First-principles data

When a CuPd4Sn(010) slab (C2/m) (film thickness 8.6 Å) is calculated with DFT (LDA) (remark: doubtful: it includes the strain energy of another functional's geometry), the surface formation energy is 2.0 J m-2.
When a Ge-on-Al substitution (next to 6 Al, 3 Co, 4 Ir and 1 Rh) in Al4CoIr2Rh (R-3m) (substituted fraction x = 1/16) is calculated with DFT-HSE06 (remark: doubtful), the cell spin magnetic moment is 5.392 μB.
When a Sn-on-Bi substitution in Bi2MoO6 (P42/mnm) (dopant: Sn, 25%) is calculated with mTASK, the cell spin magnetic moment is 1 μB and the highest spin magnetic moment among all atomic sites is 0.849 μB.
We ran DFT-HSE06 on a (001) film of AgFe2Pd6 (film thickness ~8 Å, plane indexed on the ordered lattice, Mn replacing the outermost Fe atoms) and found that its computed energy band gap is 0.0 eV.
When the (11-20) surface plane of lead(II) selenide (PbSe) (P63/mmc) (film thickness 8.4 Å) is calculated with DFT-r2SCAN, the electron affinity χ is 3.6 eV. In the lab, PbSe (Fm-3m) shows an electron affinity of 4.2 eV.
When a neutral Ga vacancy in Sc2GaAlN4 (C2/m) (32-atom cell, from the pure elements) is calculated with DFT-HSE06 (remark: doubtful: it includes the strain energy of another functional's geometry), the formation enthalpy is 7.6 eV.
We ran DFT-HSE06 on a neutral Ga vacancy (site 1 of 2) in Al3As7Ga4 (C2) (calculated in a cell of 28 atoms) (remark: doubtful) and found that its cell spin magnetic moment is 0.000 μB and its highest spin magnetic moment among all atomic sites is 0.000 μB.
We ran DFT-HSE06 on a neutral Sc vacancy in a sheet of ClScSe (calculated in a cell of 36 atoms) (remark: doubtful) and found that its ionization potential is 7.2 eV.
We ran DFT-PBEsol on tetragonal strontium hafnate and found that its enthalpy of formation is -3.5 eV/atom. In experiments on SrHfO3 (monoclinic), the formation enthalpy is -1783.6 kJ/mol, or -3.6972 eV/atom (298 K).
When an AlAs2Ga5P4(010) slab (Cm) (film thickness 5.8 Å) is calculated with DFT-r2SCAN, the ionization potential is 5.7 eV.
We ran BEEF-vdW on a neutral Ta vacancy in Ta2WGe3Si3 (C2) (27-atom cell, from the pure elements) (remark: doubtful: it includes the strain energy of another functional's geometry) and found that its formation enthalpy is 2.2 eV.
When Ni2Pd2ScY11 (P1) (dopants on nearby sites) is calculated with DFT-PBEsol, the computed energy separation between the highest filled and lowest empty states is 0.000 eV.
We ran DFT-HSE06 on AsSe3Ti3 (P63/m) and found that its DOS near E_F (about ±0.4 eV) is 0.494 states/eV per atom.
When C3Ca3Se (P-6m2) is calculated with sX-LDA, the computed min. direct gap is 2.183 eV.
When a neutral Sr self-interstitial in Ag3Ga2Sr (P6/mmm) (36-atom supercell, elemental reference states) is calculated with WC (remark: doubtful: it includes the strain energy of another functional's geometry), the formation enthalpy is 1.4 eV.
When a neutral Pd vacancy (site 5 of 5) in AuBiPd14 (P4/mmm) (32-atom supercell, elemental reference states) is calculated with DFT-HSE06 (remark: doubtful: it includes the strain energy of another functional's geometry), the formation enthalpy is 1.1 eV.